Computed values

| formula | method | remark | transition-state Ta–I bond length for the bond being broken [angstrom] | q_Bader(ads) at the TS [e] | ZPE difference between transition state and initial state [eV] |
|---|---|---|---|---|---|
| surface reaction TaNI3(a) → TaNI2(a) + I(a) on the N termination of ε-TaN(10-11) | rev-vdW-DF2 | the saddle has no imaginary mode on a rigid slab | 3.37 | -0.99 | 0.00 |